Task: estimate the transition-state theory on r2SCAN+rVV10 result for (diisopropylamino)silane adsorbed on non-crystalline SiO₂ with 4.1 surface OH groups per square nanometer (1.45 nm² periodic slab, gas held at 10 Pa) (remark: not checked against measurements; one patch of a glass that a learned potential made; the reference surface relaxed to a lower form; the slab has a lower form).
Answer: log10 of the fractional coverage of physisorbed or chemisorbed intact molecules in equilibrium with the gas at 250 °C, not counting reactions -5.4

Q: What does transition-state theory on optB88-vdW//r2SCAN+rVV10 give for tetrakis(dimethylamido)hafnium adsorbed on a full inhibitor layer of diethyl sulfide (bound by Et2S → C2H5S* + C2H5*; 2.7 per nm²), less one molecule per cell, on clean W(110) (1.48 nm² periodic slab, gas held at 10 Pa) (remark: not checked against measurements; with estimated vibrations)?
A: The log10 of the fractional coverage of physisorbed or chemisorbed intact molecules in equilibrium with the gas at 250 °C, not counting reactions is -5.4.

Task: estimate the transition-state theory on HSE06-D3(BJ)//r2SCAN+rVV10 result for trichloro(cyclopentadienyl)hafnium adsorbed on β-Si3N4(0001) with 6.0 OH and 6.0 NH per nm² (1.50 nm² cell, gas at 10 Pa) (remark: not checked against measurements; includes a surface proton's move; the slab has a lower form).
Answer: log10 of the fractional coverage of physisorbed or chemisorbed intact molecules in equilibrium with the gas at 250 °C, not counting reactions -3.0

Q: What does transition-state theory on optB88-vdW//r2SCAN+rVV10 give for tricarbonyl(2,3-dimethylbutadiene)ruthenium adsorbed on a full inhibitor layer of acetylacetone (enol) (bound by Hacac → C5H7O2* + ½ H2; 2.5 per nm²) on clean Ru(0001) (1.57 nm² periodic slab, gas held at 10 Pa) (remark: not checked against measurements; it binds more strongly between the inhibitors; rates may be too high at low temperature; with estimated vibrations)?
A: The log10 of the fractional coverage of physisorbed or chemisorbed intact molecules in equilibrium with the gas at 250 °C, not counting reactions is -6.3.